First-principles data

1. amorphous InGaZnO_x (In/Ga/Zn molar ratio 5/1/6), O atom (bonded to 3 In; 3.16 Å from the defect) at interstitial H (charge -1; as a hydroxyl; nearest metals In at 2.6 Å, In at 2.6 Å, In at 2.6 Å, Ga at 2.7 Å and Zn at 2.9 Å): HSE06 on r²SCAN geometries (remark: such values missed their lab check; a learned potential made the glass; it may ionize in a larger cell; metals trap two of the electrons, and in HSE06 such forms are almost never as stable as charge +1; includes a lasting rearrangement of the glass) quadrupole coupling C_Q of ¹⁷O 5.97 MHz
2. alpha-quartz GeO2 (No. 152), substitutional B on the Ge site, spin-polarized, total moment 2 μB at charge state +1 and 1 μB at charge state 0, not the lowest-energy structure but a metastable one at charge state 0: DD-r²SCAN (remark: the same atoms are lower as another defect; such values missed their lab check) relaxation energy (charge +1, from the geometry of charge 0) 1.34 eV, Huang Rhys factor (charge +1, from the geometry of charge 0) 31, effective phonon energy (charge +1, along the +1/0 configuration coordinate) 38 meV, relaxation energy (charge 0, from the geometry of charge +1) 1.83 eV, Huang Rhys factor (charge 0, from the geometry of charge +1) 54, effective phonon energy (charge 0, along the +1/0 configuration coordinate) 31 meV
3. 2H-AlN, substitutional Ta on the Al site, charge +1, spin 1/2, about Cs symmetry, nucleus: Ta with 5 N at 1.96 to 2.78 Å, part of the defect and with the most spin: PBEsol on HSE06 geometries (remark: transition-metal guests' couplings missed their lab check; the orbital term is left out, and may be large; the isotropic part lacks core polarization) axial ¹⁸¹Ta hyperfine coupling b (A∥ = a + 2b) -59.4 MHz
4. 3C-GaP, substitutional Ti on the Ga site, net magnetization 1 μB (q = 0), 2 μB (q = -1): DFT-r2SCAN mass-weighted displacement ΔQ between the charge states (0/-1) 0.95 amu^½ Å, largest displacement of an atom between the charge states (0/-1) 0.03 Å